DFT (r2SCAN) predicts that NiRu<sub>6</sub>Ta<sub>5</sub> (Immm, No. 71) has an enthalpy of formation of -0.4 eV atom⁻¹.
DFT (r2SCAN) gives Fe2CoIr3 (Cmmm) a worst-axis ρ<sub>0λ</sub> of 45.0 ×10⁻¹⁶ Ω m².